DFT results

Formula, Space group, Functional, Calculated E_gap [eV]
RbPbBr3, Pnma, r2SCAN, 3.22